| Crystal | Symmetry | Case | Theory | Remark | Result |
|---|---|---|---|---|---|
| ligand-exchange intermediate for TiF<sub>4</sub>(g) + BH<sub>3</sub>(g) → TiHF<sub>3</sub>(g) + BH<sub>2</sub>F(g) | - | in the singlet state, with the new bonds and those yet to be cleaved | ωB97X-D3(BJ) | - | r_B–F (bond formed during the reaction) 1.50 Å; B–F Mayer BO (bond made in the reaction) 0.76 |
| clean W(110) surface | - | reaction HfCl4 → HfCl3* + Cl* at a full inhibitor layer of acetic acid (bound by AcOH → C2H3O2* + ½ H2; 7.4 per nm²), less one molecule per cell,, 1.48 nm² slab cell, gas phase at 10 Pa | transition-state theory on optB88-vdW//r2SCAN+rVV10 | not checked against measurements; the inhibitors move aside, over an unknown barrier; the product can fall back, so it assumes a further step that takes 1 s; with estimated vibrations | log10 of the site-normalised net rate (s⁻¹) at 150 °C, parallel reactions not considered -25.2; log10 of the site-normalised net rate (s⁻¹) at 250 °C, parallel reactions not considered -21.9; log10 of the site-normalised net rate (s⁻¹) at 350 °C, parallel reactions not considered -20.6 |
| CuAl<sub>2</sub> | I4/mcm | N bound to the Cu vacancy, N neighboring 4 Al, incl. Cu vacancy formation, μ_N from NH<sub>3</sub> with H<sub>2</sub> as product, μ_Cu from pure Cu | r2SCAN | not checked against measurements | heat of solution without zero-point correction 0.44 eV; heat of solution with zero-point correction 0.02 eV |
| reaction Ru(dmbd)(CO)3(g) + 5/4 CH3OH(g) → Ru(s) + 5/4 dmbd(g) + 3/2 CO2(g) + 5/4 HCHO(g) | - | dmbd: 2,3-dimethylbutadiene | optB88-vdW//rev-vdW-DF2 | this method missed its lab check, putting depositions too far uphill | ΔE<sub>elec</sub> of reaction 0.51 eV; Δ<sub>r</sub>G at 200 °C, p<sub>i</sub> = 1 bar for every gas -0.65 eV; Δ<sub>r</sub>G at 300 °C, p<sub>i</sub> = 1 bar for every gas -0.87 eV; Δ<sub>r</sub>G at 400 °C, p<sub>i</sub> = 1 bar for every gas -1.08 eV |
| 7L MoS<sub>2</sub> (AbA BcB CaC AbA BcB CaC AbA) | - | stacking notation starts at the bottom, capitals mark anions | LDA | not checked against measurements; the LDA lacks long-range dispersion | interlayer binding energy E<sub>b</sub> per interface 12.55 meV Å⁻² |
| gaseous AlCl2 | - | name: aluminium dichloride | B2GP-PLYP-D3(BJ)//ωB97X-D3(BJ) | - | adiabatic ionisation potential (AIP) 7.81 eV |
| the 180° domain wall on (100) in tetragonal KNbO3 | - | at -3% biaxial strain across the polar axis | r2SCAN | not checked against measurements | domain wall energy 54.4 mJ/m²; polarization change across the domain wall 139.9 μC/cm² |
| single Ir atom adsorbed on Mo(211) | - | - | transition-state theory on r2SCAN+rVV10 | this method missed its lab check on barriers; the program warned about an electronic state; the slab's magnetism may be an artefact; the prefactor is assumed, and may be tenfold off | single-path rate of place exchange between adatom and surface atom at 25 °C 4.8e-12 s⁻¹; single-path rate of place exchange between adatom and surface atom at 100 °C 2.6e-07 s⁻¹; single-path rate of place exchange between adatom and surface atom at 250 °C 0.065 s⁻¹; single-path rate of place exchange between adatom and surface atom at 400 °C 64 s⁻¹ |
| NiAl | Pm-3m | free-standing 2.23 nm thick (110) film, 11 atomic layers, 300 K, current along [001] | RPBE on rescaled r2SCAN geometries | not checked against measurements | ballistic conductance per unit width at E − E<sub>F</sub> = -0.2 eV 26.9 G₀/nm; ballistic conductance per unit width at E − E<sub>F</sub> = -0.1 eV 26.3 G₀/nm; ballistic conductance per unit width at E − E<sub>F</sub> = +0.1 eV 26.2 G₀/nm; ballistic conductance per unit width at E − E<sub>F</sub> = +0.2 eV 25.1 G₀/nm |
| CH<sub>3</sub>C(O)CHC(CH<sub>2</sub>)O(ads) → CH<sub>2</sub>C(O)CHC(CH<sub>2</sub>)O(ads) + H(ads) on the Rh(211) surface | - | - | harmonic transition-state theory on RPBE//rev-vdW-DF2 | - | log10 of the forward rate constant in s⁻¹ at 200 °C 5.0; log10 of the forward rate constant in s⁻¹ at 300 °C 6.4; log10 of the forward rate constant in s⁻¹ at 400 °C 7.3; base-10 logarithm of the per-site reverse rate constant in s⁻¹ at 300 °C and unit coverages 7.4 |
| α-cristobalite SiO2(101) with 4.9 single silanols per nm² | - | surface O atom (bonded to Si, and to Y of the adsorbate; level with the adsorbate-free surface's top heavy atom; one of 2 alike) beside the adsorbed product of the step Y-O-H* + HfCl4 → Y-O-HfCl3* + HCl (earlier: YCp3 binds at O-H and loses Cp as CpH, then H2O replaces the grafted group's Cp with OH, releasing CpH (twice)), coverage 0.61 per nm² | r2SCAN on r2SCAN+rVV10 geometries | one OH had gained or lost an atom beforehand, which the equation doesn't show; the product may have lower forms | Bader effective charge of oxygen in the ground state -1.53 e; q<sub>Bader</sub>(O) with the core hole (hole charge included) -0.85 e |
| YRhSn | P-62m | at the r2SCAN equilibrium geometry | PBEsol + Boltzmann transport with a constant relaxation time | the same calculation in r2SCAN missed its lab check on Hall coefficients for a constant mean free path; a component's sign depends on the scattering that is assumed; so anisotropic that a polycrystal's value can lie far from the mean | 295 K ordinary Hall coeff. (low field, B along a, − for electrons, + for holes) 1.06 ×10⁻¹⁰ m³/C; 295 K low-field ordinary Hall coefficient (B along c, electrons negative, holes positive) 13.3 ×10⁻¹⁰ m³/C; ordinary Hall coefficient R<sub>0</sub> in the weak-field limit at 295 K, averaged over directions (negative for electron-like carriers) 5.14 ×10⁻¹⁰ m³/C |